MoSn3As6 (P21) was studied in r²SCAN+rVV10, where its calculated density equals 6.21 g/cm3, its formation energy with respect to competing phases equals 69 meV/atom, its cohesive energy per atom equals 3.56 eV/atom and its DOS(E_F) equals 0.10 per eV per atom.
Cu2Al2O5 (P2/c) was studied in DFT-r2SCAN, where its largest atomic magnetic moment equals 0.60 μ_B, its magnetic polarization J equals 0.00 T and its E(lowest non-FM order) − E(FM) equals -56 meV per magnetic atom.
ZrMoGa3 (P-1) was studied in DFT-r2SCAN, where its volume equals 16.9 Å^3/atom.
Within DFT-PBEsol, NaTi2VN4 (R-3m) is found to have a volume of 9.9 Å^3/atom.
Within DFT-r2SCAN, ScRuMoO6 (Cmm2) is found to have a volume of 11.2 Å^3/atom.
Within r²SCAN+rVV10, BiMoO4 (P21/c) is found to have a formation energy from the elements of -1.84 eV/atom.
Within DFT-r2SCAN, Ag2IrWO6 (P2/m) is found to have a volume of 13.8 Å^3/atom.
MgFe2O4 (Fd-3m) was studied in DFT-r2SCAN, where its net magnetic moment μ equals 0.00 μB per atom. Experiment gives it a saturation moment per atom of 0.157 μB (spinel, 0 K).
Na6Cd2O2(O2)3 (P3m1) was studied in r²SCAN+rVV10, where its formation energy from the elements equals -1.18 eV/atom.
Within r²SCAN+rVV10, ordered Mg0.5Cd0.5As4 (P-1) is found to have a volume of 23.6 Å^3/atom.
AlGe3N5 (C2/m) was studied in DFT-r2SCAN, where its calculated energy gap equals 1.81 eV.
MnMoBO4 (Pnma) was studied in r²SCAN+U, where its G-modulus equals 71 GPa and its elastic modulus equals 186 GPa.